PBEsol gives Ni2V2O7 (space group #15) (remark: not the ground state; doubtful: it includes the strain energy of another functional's geometry) an E_f of -1.81 eV atom⁻¹.